First-principles data

r2SCAN+rVV10 run on LiZnN (F-43m) finished: volumetric mass density = 5.03 g cm⁻³, formation energy ΔE_cp relative to the most competing phases = -100 meV per atom, E_coh per atom = 3.12 eV atom⁻¹; vs experimental value: density = 4.61 g/cm³ (antifluorite type)
r2SCAN meta-GGA run on AgGdBaTe3 (Cmcm, no. 63) (remark: the magnetic order is undecided) finished: maximum on-site magnetic moment = 7.02 μB, spontaneous magnetization = 0.00 T, FM stabilisation energy against the most favourable competing order = 0.0 meV per magnetic atom
r2SCAN+rVV10 run on Sn2GaPtBa (I4mm, no. 107) finished: E_f = -0.77 eV atom⁻¹
r2SCAN meta-GGA run on V3AsN (Cmcm, no. 63) finished: volumetric mass density = 6.61 g cm⁻³, formation energy ΔE_cp relative to the most competing phases = 61 meV per atom, E_coh per atom = 5.18 eV atom⁻¹, D(E_F) = 0.60 per eV per atom
HSEsol run on MgZnSn2As4 (I-4) finished: magnetic moment = 0.00 μ_B/atom
r2SCAN meta-GGA run on Al14Mg3O24 (Cm, no. 8), neutral oxygen vacancy (VO) finished: vacancy-induced change in total magnetic moment = 0.00 μB
r2SCAN meta-GGA run on BiAsS3 (Pna2_1, no. 33), neutral sulfur vacancy (VS), sulfur-rich environment finished: formation energy = 1.05 eV
r2SCAN meta-GGA run on Zr2CuGe4 (Cmcm) finished: Wulff shape elongation = 1.07, ECS flatness = 1.054, proportion of the equilibrium particle surface occupied by the dominant facet type = 25 %, mean surface energy of the equilibrium morphology = 1.43 J/m2, formation energy of a 5 nm nanoparticle = -0.368 eV atom⁻¹, sphericity of the equilibrium crystal shape = 0.94
r2SCAN meta-GGA run on ordered Ga0.75Al0.25P (I-42m, no. 121), (110)-oriented surface finished: γ_surf = 0.95 J/m2
r2SCAN+rVV10 run on ditellurium pentoxide (Te2O5) (P2_1, no. 4) finished: theoretical minimum vertical gap between the valence and conduction bands = 2.65 eV
r2SCAN+rVV10 run on SnSe2 (I4/mcm), (211) surface finished: γ_surf = 0.34 J/m2
HSE06 hybrid DFT run on Cs2LiAsO4 (Cmc21) finished: theoretical minimum vertical gap between the valence and conduction bands = 5.82 eV, bandgap calculated with spin–orbit coupling (SOC) = 5.82 eV
r2SCAN+rVV10 run on RuDyCa2O6 (C2/m, no. 12) (remark: 4f moments left out) finished: magnetic moment = 0.00 μ_B/atom
r2SCAN meta-GGA run on GeV4Te8 (F-43m, no. 216) finished: theoretical band gap E_g = 0.00 eV
r2SCAN meta-GGA run on Zn5Ir3 (Cmmm, no. 65), (221)-oriented surface finished: γ_surf = 1.51 J/m2
r2SCAN+rVV10 run on tetragonal gamma-lithium aluminate, (100)-oriented surface finished: semilocal electron affinity χ = E_vac − E_C = 1.51 eV, ionization potential (semilocal DFT) = 6.98 eV